Calculated properties

We ran r2SCAN meta-GGA on trigonal ordered Sc0.5Al0.5N in P3m1, #156 and found that its calculated lowest direct band-gap energy E_dir is 3.561 eV.

When Ta3MoW4 in Cmmm is calculated with r2SCAN meta-GGA, the e-ph coupling constant is 0.207 and the 300 K electron mean free path is 20.64 nm.

When trigonal IrAg2CuAl4 in P3m1, #156 is calculated with SevenNet-0 (machine-learned potential) (remark: without LO-TO splitting), the highest Γ-point phonon frequency is 332 1/cm.

We ran DFT (PBEsol) on cubic TiIrCoAl in F-43m, #216 (remark: doubtful: the average over energy may be far from the value at the Fermi level itself, and can even change the other way) and found that its electronic density of states near the Fermi level (within about 0.2 eV) is 0.384 states/eV per atom and its spin polarization P close to the Fermi level is 72.66 %.